According to transition-state theory on r2SCAN+rVV10, a single Mo adatom on Ru(0001) with a quarter monolayer of Cl (remark: not checked against measurements; the search for paths was incomplete; it has partly or wholly broken a bond of the surface; probably depends on the cell's size; the slab's magnetism may be an artefact; the added element's arrangement is assumed) has a rate per path of hopping in the easiest direction (25 °C) of 1.6e-07 s⁻¹, a rate per path of hopping in the easiest direction (100 °C) of 0.0013 s⁻¹, a rate per path of hopping in the easiest direction (250 °C) of 39 s⁻¹ and a rate per path of hopping in the easiest direction (400 °C) of 12000 s⁻¹.
At the LDA on r2SCAN+rVV10 geometries level, substitutional Zr_Hf defect at the (010) 180° domain wall of Pca2_1 HfO2 (with the tetragonal pattern reversed and the polar layers in register, which is locally Pbca, at +1% biaxial strain across the polar axis, charge 0, defect at (0, 0, 0) of the non-polar parent's cell, one defect per 53 Å² of wall) (remark: not checked against measurements) shows a binding energy to the wall (positive if they attract) of 0.002 eV and a size of its energy difference between the two domains of 0.000 eV.
According to LAK on r2SCAN geometries, a Zn atom (neighbours O at 1.91, 1.98 and 2.05 Å; H at 1.65 Å; nearest metal Ga at 3.03 Å; 1.65 Å from the defect) at interstitial H (charge -1; as H on metal; nearest metals Zn at 1.7 Å, Zn at 1.7 Å, Zn at 2.4 Å, Zn at 3.1 Å and In at 3.1 Å) in a-In–Ga–Zn–O with cation ratio In:Ga:Zn = 1:3:2 (remark: such values missed their lab check; a learned potential made the glass; usually not the lowest form at this charge; the sign means little, as η is near 1) has a quadrupole coupling C_Q of ⁶⁷Zn of -20.5 MHz and a field-gradient asymmetry η of 1.
According to ωB97X-D3(BJ), gaseous Te(SiMe3)⁺ (triplet, cation of: (trimethylsilyl)tellurium) has a zero-point energy of 3.051 eV.
At the r2SCAN+rVV10 level, SiMe3(OMe) adsorbed on α-cristobalite SiO2(101) with 4.9 single silanols per nm² (associative (non-dissociative) adsorption at 0.61 nm⁻²) shows a net Bader charge on the adsorbate of 0.05 e and a vacuum level shift on adsorption of -0.40 eV.
According to r2SCAN-D4//ωB97X-D3(BJ), the gas-phase dissociative ionization e⁻ + SiPh(OMe)2 → Si(OMe)2 + Ph⁺ + 2 e⁻ (remark: not checked against measurements) has a thermochemical threshold energy at 0 K of 10.45 eV.
According to hybrid DFT (HSE06), the Si interstitial in 2H-AlN (Δμ_i = 0 for all elements, relative to the elemental phases) (remark: a lower state may be missing; the guest may have taken a host atom's site; not checked against measurements) has a formation energy with Fermi level at valence band top (charge +4) of -2.40 eV.
At the harmonic transition-state theory on RPBE//rev-vdW-DF2 level, the reaction Si2Cl6* → 2 SiCl3* on Ni-terminated δ-Ni2Si(100) (axes b < a < c) (remark: only an estimate, as no saddle converged; the reactant is unbound in this method, so this means little) shows a log10 of the forward rate constant in s⁻¹ (200 °C) of 7.0, a log10 of the forward rate constant in s⁻¹ (300 °C) of 8.0 and a log10 of the forward rate constant in s⁻¹ (400 °C) of 8.7.
According to hybrid DFT (HSE06), the N-on-S substitutional defect in suspended monolayer 2H-WS2 subjected to 2% equibiaxial tension (remark: not checked against measurements) has a formation energy when neutral (from N2 gas and α-S) of 2.19 eV.
At the LAK + Landauer transport level, the (1 0 11)/[010] STGB in C11b WSi2 (remark: the same calculation in r2SCAN missed its lab check on pure metals' clean boundaries; sensitive to the cell, as the crystal has few channels) shows a specific resistance of 10.1 fΩ m², a mean electron reflection probability of 57.8 % and a Landauer conductance per area of 0.05737 ×10¹⁵ S/m².
At the HSE06 (relaxed in HSE06) + transition-state theory with r2SCAN prefactors level, oxygen vacancy in 1:4:1 amorphous In-Ga-Zn oxide (In:Ga:Zn cation ratio) (mean of the samples) (remark: a learned potential made the glass; not checked against measurements) shows a log10 of the defect's diffusivity in cm²/s (charge +2, at 100 °C) of -21.7, a log10 of the defect's diffusivity in cm²/s (charge +2, at 200 °C) of -17.5, a log10 of the defect's diffusivity in cm²/s (charge +2, at 300 °C) of -14.7 and a log10 of the defect's diffusivity in cm²/s (charge +2, at 400 °C) of -12.8.
At the transition-state theory with Eckart tunneling on r2SCAN-D4//ωB97X-D3(BJ) level, the gas-phase protolysis TiI4 + HCOOH → Ti(HCOO)I3 + HI (remark: the same calculation in ωB97M-V missed its lab check on rates) shows a log10 of the rate constant in cm³ molecule⁻¹ s⁻¹ (100 °C, high-pressure limit) of -17.3, a log10 of the rate constant in cm³ molecule⁻¹ s⁻¹ (200 °C, high-pressure limit) of -16.5, a log10 of the rate constant in cm³ molecule⁻¹ s⁻¹ (300 °C, high-pressure limit) of -16.0 and a log10 of the rate constant in cm³ molecule⁻¹ s⁻¹ (400 °C, high-pressure limit) of -15.6.